First-principles data

Q: What does r2SCAN+rVV10 give for interstitial Mo in Ge4SeS3 (space group P-1) (an ordered alloy) (remark: this charge state isn't settled)?
A: The QTAIM charge of the Mo atom with the defect in the +3 charge state is 1.18 e.